{"compound": "reactant-side complex on the gas-phase pathway from MoCl5 + SiF(OH)(OSiH3)2 to Mo(OSiF(OSiH3)2)Cl4 + HCl", "system": "doublet; second reactant: a molecular model of a silanol beside a fluoride; surface modeled: silica", "method": "ωB97X-D3(BJ)", "ΔS with respect to the free reactants at 298 K and 1 bar [J/(mol K)]": -216.2, "net charge of the first reactant fragment from Hirshfeld population analysis [e]": -0.03, "integrated spin density on the atoms of reactant 1": 0.98}
{"compound": "CuAu-I ordered GaInAs2", "system": "substitutional Ir impurity at the Ga site, net spin 0 μB at charge +2 and 1 μB at charge +1", "method": "DD-r2SCAN", "mass-weighted displacement ΔQ between charge states +2 and +1 [amu^½ Å]": 2.78, "peak atomic displacement for the +2/+1 charge-state pair [Å]": 0.11}
{"compound": "gas-phase dissociative electron attachment e⁻ + Hf(NHMe)(OMe)3 → Hf(OMe)3⁻ + NHMe", "method": "r2SCAN-D4//ωB97X-D3(BJ)", "remark": "not checked against measurements", "thermodynamic threshold energy at 0 K [eV]": 3.69}
{"compound": "(Mg, Si)-codoped w-GaN with Mg on 12.5% and Si on 12.5% of cation sites", "system": "stress-free, one quasi-random Ga36Mg6Si6N48 cell, uniform polarization reversal through the layered hexagonal structure", "method": "HSE06 on r2SCAN+rVV10 geometries", "remark": "not checked against measurements", "polarisation switching barrier [meV per formula unit]": 427.6}
{"compound": "interstitial C at the coincidence interface of B20 CoSi(001) with two sheets of graphene", "system": "most stable interstitial site, one solute atom per 0.77 nm², matched at 4:15 surface cells, rotated by 15°, graphene strained by 0.8% and -3%", "method": "r2SCAN+rVV10", "remark": "not checked against measurements; an idealized interface, with no sites tried inside the graphene; may not be fully relaxed; the host has moments that may be an artifact; the interface was relaxed in a higher electronic state", "ΔE for moving the solute from an interstitial site in bulk CoSi to the segregation site (negative = downhill) [eV]": -2.62}
{"compound": "gas-phase dissociation MgH(iPr)⁻ → MgH⁻ + iPr", "method": "ωB97M-V//ωB97X-D3(BJ)", "remark": "not checked against measurements", "0 K dissociation energy [eV]": 1.45}
{"compound": "argutite (germania)", "system": "substitutional N impurity at the O site", "method": "HSE", "remark": "not checked against measurements", "emission FWHM at 300 K for hole capture in charge state -1 [eV]": 0.73}
{"compound": "low-density a-InGaZnO4 (ρ = 5.53 g/cm³)", "system": "In atom (bonded to 5 O; to 6 O without the defect; 2.50 Å from the defect) at an O vacancy (charge 0; the missing O was bonded to 2 In, 1 Ga and 1 Zn; nearest metals Ga at 1.4 Å, Zn at 1.6 Å, In at 2.5 Å, In at 2.9 Å and Ga at 3.1 Å)", "method": "r²SCAN", "remark": "not checked against measurements; a learned potential made the glass; with the core hole its sign may differ", "initial-state In 1s core-level binding energy shift relative to the In average in the defect-free film [eV]": 0.28, "initial-state In 1s core-level binding energy shift relative to the same atom in the defect-free structure [eV]": 0.10}
{"compound": "reaction Sc(MeCp)2* → Sc(cyclo[C(CH2)CHCHCHCH])(MeCp)* + H* on Al/Sc-terminated Al3Sc(111)", "method": "harmonic transition-state theory on RPBE//rev-vdW-DF2", "200 °C forward rate constant, log10(k/s⁻¹)": 2.1, "300 °C forward rate constant, log10(k/s⁻¹)": 4.0, "400 °C forward rate constant, log10(k/s⁻¹)": 5.4, "log10 of the reverse rate constant in s⁻¹ at 300 °C, per site at unit coverages": 4.7}
{"compound": "theta-tantalum mononitride", "space_group": "P-6m2", "system": "substitutional Au impurity at the Ta site", "method": "GGA-PBEsol", "remark": "not checked against measurements", "V_rel [Å³]": 3.4, "slope of the defect formation energy versus biaxial strain in the (001) plane (tensile positive) [meV/%]": -202, "strain coefficient of the formation energy for uniaxial stress along [100], tension positive [meV/%]": -71}
{"compound": "clean TiN(100) surface", "system": "ordered monolayer of the carboxylic acid C5H10O2 (R-COOH → RCOO* + ½ H2, R = butyl), 4.48 molecules per nm², 2 per cell", "method": "rev-vdW-DF2", "remark": "this kind of calculation missed its lab check; such changes were mostly too negative", "work function shift relative to the uncoated surface [eV]": 0.09}
{"compound": "vanadium (V)", "space_group": "Im-3m", "system": "(110) top surface, current along [1-11], single crystal with fully diffuse surfaces", "method": "r2SCAN + a Boltzmann size-effect model", "remark": "not checked against measurements; the mean free path is too short for Boltzmann transport to be reliable", "295 K resistivity of a square nanowire, 5 nm × 5 nm cross-section [uOhm cm]": 35.4, "295 K resistivity of a square nanowire, 10 nm × 10 nm cross-section [uOhm cm]": 32.3, "295 K resistivity of a square nanowire, 20 nm × 20 nm cross-section [uOhm cm]": 30.9}
{"compound": "slab model of the monoclinic HfO2 (100) surface (P21/c, free-standing, 6 cation layers)", "system": "with 2 H2O taken up on each face per 27 Å² cell", "method": "r2SCAN+rVV10", "remark": "not checked against measurements; sensitive to the arrangement of H", "absolute value of the vacuum-level discontinuity across the film [eV]": 0.00, "ionisation energy change ΔIE from the bare film (bulk band-edge reference, two-face average) [eV]": -0.78}
{"compound": "a-SiO2 (4.1 OH/nm²)", "system": "MoO2Br2 adsorbed on a full inhibitor layer of acetic acid (bound by AcOH + OH* → C2H3O2* + H2O; 3.4 per nm²), 1.45 nm² cell", "method": "transition-state theory on ωB97M-V//r2SCAN+rVV10", "remark": "not checked against measurements; one patch of a glass that a learned potential made; the slab has a lower form; with estimated vibrations", "Arrhenius desorption activation energy of the intact molecule at 400 °C [eV]": 0.95, "log10 of the rate constant for non-dissociative desorption in s⁻¹ at 250 °C": 8.8, "log10 of the rate constant for non-dissociative desorption in s⁻¹ at 400 °C": 10.8, "log10 of the rate constant for non-dissociative desorption in s⁻¹ at 550 °C": 12.1}
{"compound": "H-terminated Si(100)-(2×1) (one H per dimer atom)", "system": "O atom (in C3H7O; bonded to C, and to Si of the surface) of reacted acetone (turned into C3H7O (with H from the slab, on Si)), coverage 0.85 per nm²", "method": "r2SCAN+rVV10", "remark": "other products may be lower", "O-C bond distance [Å]": 1.44, "length of the O-Si bond to the substrate [Å]": 1.65, "height above the topmost non-hydrogen atom of the adsorbate-free surface [Å]": 1.6}
{"compound": "second intermediate in the aqueous cleavage of the Ge-H bond of GeH(GeH3)(OH)-H (a cluster model of germanium) by OH⁻", "system": "3 further explicit waters, etchant at 1 mol/L, associative path; at this point: with the bond broken and a new group on the center", "method": "ωB97M-V/SMD//B3LYP-D4", "q_IAO(central Ge) [e]": 1.03, "IAO charge on the leaving H [e]": -0.56}